{"formula": "bare C54-TiSi2(001)", "case": "surface Ti atom (bonded to 8 Si, and to F of the adsorbate; 0.2 Å above the adsorbate-free surface's top heavy atom) beside reacted CF (split into C (on Si and Ti) and F (on Ti)), coverage 0.64 per nm²", "xc": "PBEsol ΔSCF on r2SCAN+rVV10 geometries", "remark": "its lab check passed, but had no case like this; the thin slab distorts; the surface is metastable, as it has a lower form; other products may be lower", "Ti 2p3/2 chemical shift referenced to the substrate's own Ti 2p3/2 line [eV]": 1.06}
{"formula": "2H-MoTe2 (space group P63/mmc) doped with 1.6×10²¹ cm⁻³ bromine occupying 6.25% of the tellurium sites", "case": "bulk layered material, dopants in the neutral charge state, periodically repeated, pristine-host r2SCAN+rVV10 cell, Cs (m) point symmetry at the dopant site, without SOC", "xc": "r2SCAN on r2SCAN+rVV10 geometries", "remark": "not checked against measurements; another form is close in energy, and other methods may prefer it; its carriers are neither clearly free nor bound", "calculated lowest unoccupied minus highest occupied band energy in the doped supercell over the k-point set [eV]": 0.015}